formula, symmetry, case, theory, remark, E_form [eV]
SrMgCu₁₀, "Pmmm, orthorhombic", "neutral copper-site vacancy (site 5 of 5), 24-atom cell, from the pure elements", MS-PBEl, doubtful: it includes the strain energy of another functional's geometry, 1.12